Compound & Symmetry & Case & Method & Remark & Result \\
\hline
Al(N(CH3)2)3F/Al3Ti(110) (Al-terminated) & - & - & RPBE//rev-vdW-DF2 & the same calculation in rev-vdW-DF2 missed its lab check & formation energy (reference states: Al(s), CH4(g), NH3(g), HF(g), H2(g)) 4.43 eV \\
gas-phase dissociation TiF4(NHMe2) → TiF3(NHMe2) + F & - & - & PBE0-D3(BJ)//ωB97X-D3(BJ) & not checked against measurements & bond dissociation energy D_0 5.32 eV \\
m-HfO2 (111) slab in vacuum (P21/c, 2 cation layers) & - & with 4 H2O taken up on each face per 49 Å² cell & r²SCAN+rVV10 & not checked against measurements & layer-resolved ECoN averaged over both slab faces, cation layer 1 from the surface 6.6 \\
gaseous ZnHI⁺ & - & doublet, cation of: hydridoiodozinc & ωB97X-D3(BJ) & - & internuclear separation R(Zn–H) 1.513 Å; internuclear separation R(Zn–I) 2.590 Å; bond angle ∠(H–Zn–I) 180 degrees \\
t-ZrO2:Ga (P42/nmc) with 6.25% Ga on the cation sublattice and 1.56% charge-compensating V_O on the O sublattice & - & clamped to the polar phase's (111) plane at -1% biaxial strain, in its own lowest orientation, one quasi-random Zr30Ga2O63 cell & r²SCAN & not checked against measurements & one third of the trace of the optical dielectric tensor 4.98 \\
gas-phase reaction Sn(NMe2)2 → SnH(NMe2) + MeN=CH2 & - & - & transition-state theory on PBE0-D3(BJ) & not checked against measurements & log10 of the first-order rate coefficient at the high-pressure limit, in s⁻¹, at 200 °C -2.0; log10 of the first-order rate coefficient at the high-pressure limit, in s⁻¹, at 300 °C 0.8; log10 of the first-order rate coefficient at the high-pressure limit, in s⁻¹, at 400 °C 2.7 \\
wurtzite AlN & P63mc & vacancy of Al next to a vacancy of N, charge -1, spin 1/2, about Cs symmetry, nucleus: Al with 3 N at 1.84 to 1.85 Å, with the most spin, mean of 2 alike & PBEsol on HSE06 geometries & the isotropic part lacks core polarization & a_iso(²⁷Al) 119 MHz; axial part b of the aluminum-27 hyperfine interaction (A∥ = A_iso + 2b) 15.8 MHz \\
gaseous AlF2Cl & - & name: chlorodifluoroaluminium & CCSD(T)//ωB97X-D3(BJ) & not checked against measurements & VEA 0.13 eV; adiabatic electron affinity (EA_a) 1.08 eV; vertical electron detachment energy of the anion 2.33 eV \\